When pyrite-type AuSb2 is calculated with DFT (PBE), the DOS within ~0.4 eV of EF is 0.430 states/eV per atom.

When VSe in P63mc, no. 186 is calculated with SCAN (remark: doubtful: it includes the strain energy of another functional's geometry), the E_form is -0.57 eV/atom.

We ran GFN1-xTB (tight binding) on Ga2PAs in R3m, no. 160 and found that its lowest q = 0 optical phonon frequency ν_opt (minus sign if imaginary) is 44.44 cm⁻¹.

When In3Ga3N4As2 in P3m1 (+0.75% uniaxial strain along [0001]) is calculated with DFT (PBE), the DOS within ~0.4 eV of EF is 0.168 states/eV per atom.

When SnSSe in Cc, no. 9 (+1.6% axial strain along [010] at fixed cross-section) is calculated with r2SCAN meta-GGA, the strain energy Es is 0.377 meV per atom and the uniaxial stress (+ tensile, − compressive) is 0.309 GPa.

We ran r2SCAN meta-GGA on Rb2PbSnF6 in P4/mmm, no. 123 (same cell size and shape as Cs2PbSnF6) and found that its electron band mass is 0.46 mₑ.

We ran SCAN on Hf2V2Si3Ge in Pm, no. 6 (ε_biax = +1.6% in the (001) plane) and found that its DOS within ~0.2 eV of EF is 0.527 states/eV per atom.

When CuAlC2O6 in R-3, no. 148 is calculated with r2SCAN meta-GGA (remark: doubtful: it includes the strain energy of another functional's geometry), the E_form is -1.71 eV/atom.

When NaBCl4 in Cmcm, no. 63 is calculated with PBE+D3(BJ) (remark: without LO-TO splitting), the ω_max(Γ) is 686 cm⁻¹.

When 2H delafossite CuAlO2 (ε_biax = +1.2% in the (0001) plane) is calculated with DFT (PBEsol), the strain energy Es is 2.734 meV per atom and the direction-averaged in-plane stress σip (positive for tension) is 3.943 GPa.

We ran r2SCAN meta-GGA on ZrW2N3 in P-3m1, no. 164 and found that its DOS within ~0.2 eV of EF is 0.400 states/eV per atom.

We ran PET-OMat-S+D3(BJ) (machine-learned potential) on CuSbCl4 in C2/m, no. 12 and found that its volume is 24.5 Å³/atom.